Simulation summary

r²SCAN run on interstitial H in amorphous InGaZnO4 (cooled at 3 K/ps), charge -1, with H bonded to Ga at 1.65 Å, In at 2.17 Å, and 2.60 Å from the nearest O (remark: a learned potential made the glass; this method's wavenumbers just missed their lab check) finished: highest-frequency H vibrational mode (harmonic) = 1558 cm-1, net charge on H by Bader partitioning = -0.47 e